Calculated properties

- amorphous SiO2 with 4.1 OH per nm², reaction [C2H3O2]* + Hf(OiPr)4 → OiPr* + [C2H3O2]Hf(OiPr)3 (Hf(OiPr)4 = tetraisopropoxohafnium) at a full inhibitor layer of acetic acid (bound by AcOH + OH* → C2H3O2* + H2O; 3.4 per nm²), 1.45 nm² cell, gas at 10 Pa: transition-state theory on HSE06-D3(BJ)//r2SCAN+rVV10 (remark: not checked against measurements; an unconfirmed saddle; one patch of a glass that a learned potential made; the slab has a lower form; with estimated vibrations) log₁₀ of the net reaction rate per surface site (s⁻¹) at 150 °C, side reactions ignored -0.1, log₁₀ of the net reaction rate per surface site (s⁻¹) at 250 °C, side reactions ignored -1.2, log₁₀ of the net reaction rate per surface site (s⁻¹) at 350 °C, side reactions ignored -2.0
- bare Ru(0001), reaction HfCl4 → HfCl3* + Cl* at a full inhibitor layer of thiophene (bound by thiophene → C4H4S*; 2.5 per nm²), less one molecule per cell,, 1.57 nm² cell, gas at 10 Pa: transition-state theory on rev-vdW-DF2//r2SCAN+rVV10 (remark: not checked against measurements; an unconfirmed saddle; with estimated vibrations) log₁₀ of the net reaction rate per surface site (s⁻¹) at 150 °C, side reactions ignored 4.2, log₁₀ of the net reaction rate per surface site (s⁻¹) at 250 °C, side reactions ignored 4.1, log₁₀ of the net reaction rate per surface site (s⁻¹) at 350 °C, side reactions ignored 3.2